Calculated properties

amorphous In-Ga-Zn oxide (In:Ga:Zn = 5:1:6), O atom (bonded to 4 In; 3.71 Å from the defect) at an O vacancy with one H 3.2 Å away (charge -1; as H on metal; the missing O was bonded to 1 In, 1 Ga and 1 Zn; the metals nearest to the vacant site are In at 1.7 Å, In at 2.0 Å, In at 2.3 Å, Zn at 2.3 Å and Zn at 3.7 Å); HSE06 on r2SCAN geometries (remark: such values missed their lab check; a learned potential made the glass; the structure isn't a minimum in HSE06; metals trap two of the electrons, and in HSE06 such forms are almost never as stable as charge +1); quadrupole coupling C_Q of ¹⁷O -2.60 MHz
ordered Hf₀.₅Zr₀.₅O₂ (#7), hydrogen–lanthanum complex (Hᵢ–La_Zr), polar orthorhombic phase, Hf and Zr in alternate (001) planes, charge -1, spin 1/2, about C1 symmetry, nucleus: O with 2 Zr at 2.02 to 2.24 Å, 1 Hf at 2.09 Å and 1 H at 2.12 Å, 2.24 Å from the atom with the most spin; DD-PBE0 on HSE06 geometries (remark: this charge is never the stable one); isotropic ¹⁷O hyperfine coupling a -7.07 MHz; axial ¹⁷O hyperfine coupling b (A∥ = a + 2b) -2.65 MHz; quadrupole coupling eQVzz/h of ¹⁷O 1.89 MHz; net spin on the atom (in its Voronoi cell) 0.049 electrons
BCl₃ on AlN(101̄0) capped by one F per surface Al and one H per surface N, molecularly adsorbed at 1.08 per nm²; r2SCAN+rVV10 (remark: at best metastable, as a reacted form is lower in r2SCAN+rVV10); net Bader charge on the adsorbate 0.03 e; vacuum level shift on adsorption -0.24 eV
GaN (gallium mononitride), manganese–calcium complex (Mn_Ga–Ca_Ga), charge -1, spin 2, about Cs symmetry, nucleus: Ga with 4 N at 1.92 to 1.96 Å, 3.21 Å from the atom with the most spin, mean of 2 alike; PBEsol on HSE06 geometries (remark: the isotropic part lacks core polarization); isotropic ⁶⁹Ga hyperfine coupling a 19.4 MHz; axial ⁶⁹Ga hyperfine coupling b (A∥ = a + 2b) 1.11 MHz
α-aluminum(III) oxide (#167), vacancy–calcium complex (v_Al–Ca_Al), ground-state structure at each charge state q; DD-r2SCAN (remark: not checked against measurements); lowest principal value of the elastic dipole (positive if it expands the crystal) (charge -2, Fermi level at the valence band top) 19.7 eV; middle principal value of the elastic dipole (positive if it expands the crystal) (charge -2, Fermi level at the valence band top) 25.4 eV; highest principal value of the elastic dipole (positive if it expands the crystal) (charge -2, Fermi level at the valence band top) 38.7 eV
α-cristobalite SiO₂(101) with 4.9 Q3 silanols (single Si-OH) per nm², reaction O-Sb(NMe2)2* + H2S → O-Sb(NMe2)(SH)* + HNMe2 (co-reactant's ligand exchange; following O-H* + Sb(NMe2)3 → O-Sb(NMe2)2* + HNMe2; the grafted Sb is bonded to one O of the surface), A = 1.63 nm² per surface cell; transition-state theory on HSE06-D3(BJ)//r2SCAN+rVV10 (remark: r2SCAN+rVV10 missed its lab check on barriers); log10 of the rate of crossing the barrier in s⁻¹ (from the gas at 1 Torr, per free site, 100 °C) 2.6; log10 of the rate of crossing the barrier in s⁻¹ (from the gas at 1 Torr, per free site, 200 °C) 2.4; log10 of the rate of crossing the barrier in s⁻¹ (from the gas at 1 Torr, per free site, 300 °C) 2.3; log10 of the rate of crossing the barrier in s⁻¹ (from the gas at 1 Torr, per free site, 400 °C) 2.3; log10 of the rate constant of crossing the barrier in s⁻¹ (from the adsorbed state, 100 °C) 7.0; log10 of the rate constant of crossing the barrier in s⁻¹ (from the adsorbed state, 200 °C) 8.0
third transition state (TS3) in the aqueous cleavage of the Al-N bond of Al(NH₂)₂(NH₃)-NHAl(NH₂)₂(NH₃), a cluster model of AlN, by F⁻, 3 further explicit waters, etchant at 1 mol/L, a path on which the metal first binds the new group; at this point: Al-N breaks; B3LYP-D4/C-PCM; Al-N distance (bond to the leaving group) 3.110 Å; magnitude of the imaginary frequency 84 cm-1
reaction Mo(C6H6)(CO)3* + O* → Mo(CO)3* + cyclo[CH(O)CHCHCHCHCH]* on Mo(110) precovered with 9.1 O per nm², in-plane cell area 1.75 nm²; r2SCAN+rVV10//rev-vdW-DF2 (remark: the same calculation in rev-vdW-DF2 missed its lab check on clean surfaces' barriers; the path's real top is probably higher; only an estimate, as no saddle converged); activation barrier from the separately adsorbed reactants 4.47 eV
TiN(111) with a full monolayer of NH in the next-layer N positions, reaction N-H* + WF6 → N-WF5* + HF (first ligand exchange), A = 0.93 nm² per surface cell; rev-vdW-DF2//r2SCAN+rVV10 (remark: r2SCAN+rVV10 missed its lab check on barriers; a higher saddle may lie on the way; a lower path may exist; a structure isn't fully relaxed); reverse barrier (from the adsorbed products) 0.27 eV
pristine Rh(111) slab, band of the symmetric C-H stretch of CH3 bonded to O (one mode per cell) at the reacting site before the step OMe* + H* → MeOH (earlier: MeOH dissociates at a bond to H), in-plane cell area of 1.0 nm²; PBEsol (remark: not checked against measurements); infrared intensity (per cell, field normal to the surface) 17 km/mol
Al(CH₃CH(CH₂)CH₃)3* + RuCl₄* → Al(CH₃CH(CH₂)CH₃)3Cl* + RuCl₃* on the Al-terminated RuAl(100) surface; optB88-vdW//rev-vdW-DF2 (remark: this method puts whole depositions too far uphill; a bond is so stretched that an adsorbate may be little more than its pieces); reaction energy (each species adsorbed separately) -0.29 eV
Au (gold) (#225), Cl at a vacancy trap site, Cl coordinated by 12 Au; r2SCAN (remark: rough, from a coarse k-mesh); relaxation volume 4.0 Å³